Formula  Space group  Case  Functional  Computed lowest direct bandgap [eV]  expt.
ZrTi3O8  Cmmm  (100) surface, 9.7 Å film  DFT-HSE06  3.083  -
zinc-blende ZnS  F-43m  (110) surface, 3.9 Å film  HSE06@PBE  4.014  bulk ZnS (β, F-43m): band gap = 3.6 eV (0 K)